Calculated properties

Nb6CN5 (space group P-6m2) by DFT-HSE06 → calculated energy band gap 0.00 eV
Cu3AgNi (space group Imm2), -3% biaxial strain in the (001) plane by MS1 → calculated energy band gap 0.00 eV
Ba2Lu2O5 (space group P4/mmm), at 8 GPa by DFT-HSE06 → calculated energy band gap 3.56 eV
CdMg5O6 (space group P-6m2), on the lattice of Mg5ZnO6 by DFT (LDA) → calculated energy band gap 1.95 eV
GaZnAgSe3 (space group Cm) by DFT (LDA) → calculated energy band gap 0.00 eV
Rb2PI5 (space group I4mm) by DFT-HSE06 → calculated energy band gap 2.53 eV
AgCu2Lu3O6 (space group C2/m) by DD-RSH-CAM → calculated energy band gap 4.51 eV
Sc4HgAs4Se (space group R3m), -1.5% uniaxial strain along [11-20] by DFT-HSE06 → calculated energy band gap 2.05 eV
NiAs-type MgSe (space group P63/mmc), -1.5% biaxial strain in the (0001) plane by r²SCAN+D3(BJ) → calculated energy band gap 3.04 eV [observed: unstrained MgSe (zinc blende, F-43m): band gap = 4.05 eV (300 K)]
SrGeS2 (space group R-3m) by DD-r²SCANH → calculated energy band gap 2.49 eV
CaTa2O6 (calcium metatantalate) (space group C2/m) by DFT-PBEsol → calculated energy band gap 4.19 eV [observed: CaTa2O6 (phase not stated): band gap = 4.0 eV]
AgSrGe3 (space group Fmm2) by optB88-vdW → calculated energy band gap 0.00 eV
RuSc6P2 (space group P-62m) by DFT-r2SCAN → calculated energy band gap 0.00 eV
GaNbO4 (space group C2/m) by DD-RSH-CAM → calculated energy band gap 6.55 eV
wurtzite magnesium telluride (space group P63mc), at 2 GPa by DFT-HSE06 → calculated energy band gap 3.55 eV [observed: MgTe (β, wurtzite, P63mc) at ambient pressure: band gap = 3.49 eV (direct)]
NiCdC2O6 (space group R-3), +1% biaxial strain in the (0001) plane by sX-LDA → calculated energy band gap 5.27 eV